a free-standing (001) film of 3 cation layers cut from polar orthorhombic (Pca21) Hf0.5Zr0.5O2 (polar axis c, Hf and Zr in alternate planes, with 1 × (OH⁻ added on the positive face and H⁺ added on the negative face) per 26 Å² cell) was studied in one-shot HSE06 on r²SCAN+rVV10 orbitals and geometries (remark: this method missed its lab check; sensitive to the arrangement of H; the k-mesh can miss a band edge), where its bulk-referenced ionization potential of the positively polarized surface equals 7.71 eV and its bulk-based ionization potential (IP) of the negative polar face equals 7.99 eV.
Within one-shot HSE06 on r²SCAN+rVV10 orbitals and geometries, an isolated slab with 5 metal-atom layers built from bulk ferroelectric Pca21 HfO2 in the (110) orientation (polar axis c, bare) (remark: not checked against measurements; the k-mesh can miss a band edge) is found to have an ionization potential (IP) at the face with the higher vacuum level of 6.23 eV, a depth of the valence band maximum below the lower of the two surface vacuum levels of 6.14 eV, an electron affinity of the surface with the higher vacuum level of 1.57 eV, a χ (surface with lower E_vac) of 1.48 eV and a calculated band gap (counting any surface states) of 4.7 eV.
Within one-shot HSE06 on r²SCAN+rVV10 orbitals and geometries, a vacuum-separated ZrO2 (111) slab containing 3 cation layers and constructed from the monoclinic structure (space group P21/c) (with 4 H2O taken up on each face per 49 Å² cell) (remark: not checked against measurements; sensitive to the arrangement of H; the k-mesh can miss a band edge) is found to have an ionisation energy I (mean of top and bottom faces) of 7.16 eV, an electron affinity averaged over both surfaces of 1.42 eV and a calculated band gap (counting any surface states) of 5.7 eV.